Calculated properties

Calculations on a (110)-oriented surface of Zr₂Al₃ [P4/m] (thickness t = 9.4 Å) with DFT (PBEsol) yield a workfunction of 3.71 eV.
With r2SCAN+SOC, we obtain for the (100) surface of Ti4MoIr3 [I4/mmm] (8.8 Å film) a workfunction of 4.60 eV.
Calculations on a (110) slab of ScHfZn₂ (roughly 9 angstroms thick) with BEEF-vdW yield a workfunction of 4.18 eV.
Calculations on the (110) surface of PdAuSn [I4mm] (7.5 Å film) with HSE06 hybrid DFT (remark: doubtful) yield a workfunction of 4.52 eV.
With r2SCAN+rVV10, we obtain for the (101) surface of δ′-Ti2N [I41/amd] (11.2 Å film) a workfunction of 2.94 eV.
Calculations on a (100) slab of TiWCu (about 8 Å thick, orientation given in the ordered crystal's axes, with silver in place of the outermost copper) with N12 (remark: doubtful) yield a workfunction of 3.63 eV.
Calculations on a (101̄0)-oriented surface of La₃Te₂S [P3̄m1] (thickness t = 11.2 Å) with r2SCAN meta-GGA yield a workfunction of 3.17 eV.
With r2SCAN+rVV10, we obtain for a (110)-oriented surface of Sc₅Pt₄Zn [P4/mmm] (thickness t = 9.4 Å) a workfunction of 3.79 eV.
With r2SCAN+rVV10, we obtain for a (110)-oriented surface of Pd₄Cu₅ [I4/mmm] (thickness t = 17.0 Å) a workfunction of 4.88 eV.
Calculations on Pb substituting for In (4-fold site) in a sheet of ZnIn2S4 (1 in 8) with DFT (PBEsol) (remark: doubtful) yield a workfunction of 5.70 eV.
Calculations on a (110)-oriented surface of VIr₂Zn [P4/mmm] (thickness t = 5.9 Å) with HSE06 hybrid DFT yield a workfunction of 4.99 eV.
Calculations on a (001) slab of Pd₂Au₅Ag₂ (ca. 8 Å thick, in the ordered crystal's own setting) with optPBE-vdW yield a workfunction of 5.03 eV.
Calculations on a (001)-oriented surface of Pt₂Cu [Cmcm] (thickness t = 9.7 Å) with DFT (PBEsol) yield a workfunction of 5.50 eV.
Calculations on a (100)-oriented surface of La₂SnO [P4/nmm] (thickness t = 9.4 Å) with r2SCAN meta-GGA yield a workfunction of 2.62 eV.
With r2SCAN meta-GGA, we obtain for a (101̄0)-oriented surface of Sc₂CoAl₃ [P6₃/mmc] (thickness t = 13.6 Å) a workfunction of 3.55 eV.
With HSE06 hybrid DFT, we obtain for a (100)-oriented surface of CaCo₂Si₂ [I4/mmm] (thickness t = 7.7 Å) a workfunction of 4.00 eV.